Computed values

crystal  functional  remark  result
a single Ru adatom on one layer of pseudomorphic Au on Ru(0001)  r2SCAN+rVV10  the added element's arrangement is assumed  distance to the nearest Au atom (at the easiest hop's saddle) 2.65 Å; height above the clean surface's outermost atom (at the easiest hop's saddle) 2.14 Å; Bader charge (at the easiest hop's saddle) 0.42 e; magnitude of its Hirshfeld spin moment (at the easiest hop's saddle) 2.93 μB
elementary step CHCHCH2O* + O* → CCHCH2O* + OH* on Co(0001)  rev-vdW-DF2  this method missed its lab check  activation barrier from the separately adsorbed reactants 0.98 eV